When MnRhCoGe (space group F-43m) is calculated with PBEsol, the density of states N(E) averaged over approximately EF ± 0.4 eV is 0.390 states/eV per atom, the spin polarisation in the vicinity of the Fermi level is 45.01 %, the Voigt–Reuss–Hill shear modulus is 79.73 GPa, the polycrystalline Young's modulus (Hill) is 213.3 GPa, the c11 is 284.6 GPa and the c12 is 186.4 GPa. When a Rh atom occupying a Co lattice site (site 2 of 3) in Co3Pd5Ni2 (space group P3m1, no. 156) (16.7% Rh doping) is calculated with HSE12, the density of states N(E) averaged over approximately EF ± 0.4 eV is 0.380 states/eV per atom, the spin polarisation in the vicinity of the Fermi level is -41.08 %, the net spin magnetisation per cell is 17.45 Bohr magnetons and the largest local magnetic moment (spin contribution) is 2.352 Bohr magnetons. We ran PBEsol on the (11-20) surface of CuH (space group P63mc) (8.5 Å film) and found that its specific surface energy is 0.6 J m-2. We ran SevenNet-0 (machine-learned potential) on Rb2NaRuF6 (space group Fm-3m, no. 225) and found that its volume is 16 Å³/atom. We ran LDA on the (111) face of Rh3Ga (space group Pm-3m, no. 221) (thickness t = 6.6 Å) and found that its vacuum work function is 5.2 eV. When a neutral missing Ga atom in ordered In0.75Ga0.25As0.75Sb0.25 (space group R3m, no. 160) (32-atom supercell, elemental reference states) is calculated with PBEsol (remark: doubtful), the E_f is 2.2 eV. We ran HISS+SOC on the (0001) face of Rh2Pd (space group P-3m1, no. 164) (thickness t = 19.8 Å) (remark: doubtful: it includes the strain energy of another functional's geometry) and found that its specific surface energy is 2.5 J m-2. We ran PBEsol on the (010) face of VNbO4 (space group Cmm2, no. 35) (thickness t = 10.0 Å) and found that its density of states N(E) averaged over approximately EF ± 0.2 eV is 0.450 states/eV per atom, its spin polarisation in the vicinity of the Fermi level is 90.02 % and its largest local magnetic moment (spin contribution) is 1.383 Bohr magnetons.